Computed values

Q: What does DFT (PBEsol) give for Pb2Ge2STe3 [R3m]?
A: The formation enthalpy is -0.25 eV per atom.

Task: estimate the r2SCAN+D3(BJ)-ATM result for MgB2Se3S [Cm] (remark: doubtful: it includes the strain energy of another functional's geometry).
Answer: formation enthalpy -0.53 eV per atom

Q: What does DFT (PBEsol) give for monoclinic CsBeAs [C2/m, monoclinic]?
A: The formation enthalpy is -0.43 eV per atom.

Q: What does SevenNet-l3i5 (machine-learned potential) give for tetragonal Li$_2$CaOS [P4/mmm, tetragonal]?
A: The formation enthalpy is -1.90 eV per atom.